Calculated properties

With r2SCAN+D3(BJ)-ATM, we obtain for a Hf-on-W substitution in rhombohedral Mo2W2Ta (space group R-3m) (1 in 14) (remark: doubtful) an energy of substitution of 0.20 eV.